DFT results

Calculations on hexagonal TiS in P-6m2 with r2SCAN yield a C13 of 87.34 GPa, a C33 of 348.8 GPa, a C44 of 144.3 GPa, a Poisson's ratio from the Hill-averaged bulk and shear moduli of 0.208, a longitudinal sound velocity v_l (polycrystalline) of 8.095 km/s and a S-wave velocity of the polycrystalline material of 4.914 km/s.
With PBEsol, we obtain for hexagonal ZnSrSi in P-6m2 (on the lattice of LaZnSi) a C13 of 45.39 GPa, a C33 of 85.27 GPa, a C44 of 43.71 GPa, a Poisson's ratio from the Hill-averaged bulk and shear moduli of 0.235, a longitudinal sound velocity v_l (polycrystalline) of 5.305 km/s and a S-wave velocity of the polycrystalline material of 3.122 km/s.
With PBEsol, we obtain for kesterite-type ZnCu2GeS4 a C13 of 70.82 GPa, a C33 of 116.4 GPa, a C44 of 50.73 GPa, a Poisson's ratio from the Hill-averaged bulk and shear moduli of 0.312, a longitudinal sound velocity v_l (polycrystalline) of 5.483 km/s and a S-wave velocity of the polycrystalline material of 2.867 km/s.
Calculations on trigonal Ca3STe2 in P-3m1 with HSE06 yield a C13 of 28.95 GPa, a C33 of 76.70 GPa, a C44 of 35.29 GPa, a Poisson's ratio from the Hill-averaged bulk and shear moduli of 0.233, a longitudinal sound velocity v_l (polycrystalline) of 4.642 km/s and a S-wave velocity of the polycrystalline material of 2.740 km/s.
Calculations on RbAlAsH in P63mc with r2SCAN yield a C13 of 17.03 GPa, a C33 of 55.54 GPa, a C44 of 23.34 GPa, a Poisson's ratio from the Hill-averaged bulk and shear moduli of 0.230, a longitudinal sound velocity v_l (polycrystalline) of 4.581 km/s and a S-wave velocity of the polycrystalline material of 2.712 km/s.
With r2SCAN, we obtain for NiAs-type NbS in P63/mmc (started as NiAs type) a C13 of 139.7 GPa, a C33 of 352.2 GPa, a C44 of 177.0 GPa, a Poisson's ratio from the Hill-averaged bulk and shear moduli of 0.263, a longitudinal sound velocity v_l (polycrystalline) of 7.022 km/s and a S-wave velocity of the polycrystalline material of 3.984 km/s.
Calculations on trigonal Sc4AgLi3Se8 in P-3m1 with PBEsol yield a C13 of 27.44 GPa, a C33 of 95.73 GPa, a C44 of 26.38 GPa, a Poisson's ratio from the Hill-averaged bulk and shear moduli of 0.258, a longitudinal sound velocity v_l (polycrystalline) of 4.531 km/s and a S-wave velocity of the polycrystalline material of 2.587 km/s.
Calculations on Zr5SSe9 in P3m1 with r²SCAN+D3(BJ) yield a C13 of 8.70 GPa, a C33 of 38.47 GPa, a C44 of 11.10 GPa and a Poisson's ratio from the Hill-averaged bulk and shear moduli of 0.217.
Calculations on hexagonal NiPtCo4 in P-6m2 with PBEsol yield a C13 of 139.1 GPa, a C33 of 427.7 GPa, a C44 of 94.40 GPa, a maximum spin magnetic moment on a single atom of 1.784 μB, a Poisson's ratio from the Hill-averaged bulk and shear moduli of 0.292 and a longitudinal sound velocity v_l (polycrystalline) of 5.793 km/s.
Calculations on tetragonal GaFeNi2N in P4/mmm with PBEsol yield a C13 of 130.1 GPa, a C33 of 405.6 GPa, a C44 of 76.68 GPa, a maximum spin magnetic moment on a single atom of 1.730 μB, a Poisson's ratio from the Hill-averaged bulk and shear moduli of 0.318 and a longitudinal sound velocity v_l (polycrystalline) of 6.419 km/s.
With r2SCAN, we obtain for tetragonal In2CuV in P4/mmm a C13 of 89.65 GPa, a C33 of 168.7 GPa, a C44 of 63.87 GPa, a Poisson's ratio from the Hill-averaged bulk and shear moduli of 0.286, a longitudinal sound velocity v_l (polycrystalline) of 4.778 km/s and a S-wave velocity of the polycrystalline material of 2.614 km/s.
Calculations on YCo2P2 in I4/mmm with LDA yield a C13 of 117.3 GPa, a C33 of 289.9 GPa, a C44 of 131.4 GPa, a maximum spin magnetic moment on a single atom of 0.496 μB, a magneto-crystalline anisotropy energy per atom (positive values indicate an easy axis) of 0.048 meV atom⁻¹ and a magnetocrystalline anisotropy energy per unit volume (positive values favor an easy axis) of 0.596 MJ/m³.
Calculations on trigonal BeCaAsH in P3m1 with r2SCAN yield a C13 of 26.01 GPa, a C33 of 107.7 GPa, a C44 of 53.10 GPa, a Poisson's ratio from the Hill-averaged bulk and shear moduli of 0.179, a longitudinal sound velocity v_l (polycrystalline) of 6.320 km/s and a S-wave velocity of the polycrystalline material of 3.950 km/s.
Calculations on Ba2OPo in P4/nmm with r2SCAN yield a C13 of 13.01 GPa, a C33 of 68.40 GPa, a C44 of 10.66 GPa, a Poisson's ratio from the Hill-averaged bulk and shear moduli of 0.298, a longitudinal sound velocity v_l (polycrystalline) of 3.084 km/s and a S-wave velocity of the polycrystalline material of 1.654 km/s.
Calculations on trigonal Sc2O in P-3m1 with r2SCAN yield a C13 of 64.25 GPa, a C33 of 216.5 GPa, a C44 of 35.97 GPa, a Poisson's ratio from the Hill-averaged bulk and shear moduli of 0.282, a longitudinal sound velocity v_l (polycrystalline) of 7.104 km/s and a S-wave velocity of the polycrystalline material of 3.912 km/s.
With PBEsol, we obtain for rhombohedral Mg3BeS2Te2 in R3m a C13 of 31.90 GPa, a C33 of 91.58 GPa, a C44 of 11.69 GPa, a Poisson's ratio from the Hill-averaged bulk and shear moduli of 0.345, a longitudinal sound velocity v_l (polycrystalline) of 4.674 km/s and a S-wave velocity of the polycrystalline material of 2.276 km/s.